Calculations on a surface Zr atom (bonded to 6 O, and to N of the adsorbate; 1.2 Å below the adsorbate-free surface's top heavy atom) beside the adsorbed product of the step O-Zr(C5H5)(NMe2)2* → O-Zr(C5H5)(NMeCH2)* + HNMe2 (earlier: ZrCp(NMe2)3 binds at O-H and loses NMe2 as HNMe2) on hydroxylated monoclinic ZrO2(-111), with 4.5 bridging OH per nm² (coverage 0.75 per nm²) with r²SCAN ΔSCF on r²SCAN+rVV10 geometries (remark: its lab check passed, but had no case like this; its calibration, in a metal, may not carry over; the product may have lower forms; less sure, as electrons probably drifted into a level that the hole pulls down; less sure for a transition metal in a compound) yield a Zr 3d5/2 core ionization energy (relative to the vacuum level of the surface with no adsorbate, calibrated using one experimental peak) of 186.13 eV.